Computed values

Task: estimate the MACE-MPA-0 (machine-learned potential) result for TiTaAgCu2 (space group I4mm).
Answer: enthalpy of formation 0.08 eV atom⁻¹

Task: estimate the PBE result for Nb3W3C5 (space group Cm) (+1.6% uniaxial strain parallel to [100]).
Answer: mean density of states in a window of roughly ±0.4 eV centred on EF 0.414 states/eV per atom, E(ε) − E(0) 2.939 meV/atom and uniaxial stress (tension positive) 5.317 GPa

Task: estimate the PBE result for InAlN2 (space group Pmc2_1) (+2.4% isotropic strain within the (001) plane) (remark: without LO-TO splitting).
Answer: maximum zone-center phonon frequency (no LO-TO splitting) 675 cm-1

Task: estimate the PBEsol result for HfZrN2 (space group P-6m2) (P-6m2 order with 50% unlike pairs).
Answer: mean density of states in a window of roughly ±0.4 eV centred on EF 0.248 states/eV per atom and relative energy taking the P-6m2 atomic ordering with 25% unlike-species pairs as zero -1.398 meV/atom

Task: estimate the PBEsol result for KPtS6I (space group P312) (+1.5% isotropic strain within the (10-10) plane).
Answer: c-axis length 7.507 Å, crystallographic density Dx 3.736 g/cc, mean nearest-neighbor separation 2.460 Å, shortest Pt nearest-neighbour distance 2.345 Å, maximum first-shell Pt–neighbour separation r_max 2.352 Å and ε⊥ (normal to the (10-10) plane) -1.244 %

Task: estimate the PBE result for CrAlB3 (space group Cm) (-3% isotropic strain within the (001) plane) (remark: doubtful).
Answer: mean density of states in a window of roughly ±0.2 eV centred on EF 0.175 states/eV per atom

Task: estimate the MACE-MPA-0 (machine-learned potential) result for MgMn3V4O12 (space group Im-3).
Answer: average volume per atom 10.5 Å3/atom

Task: estimate the LDA result for V6CuNi (space group Pm-3).
Answer: mean density of states in a window of roughly ±0.2 eV centred on EF 1.401 states/eV per atom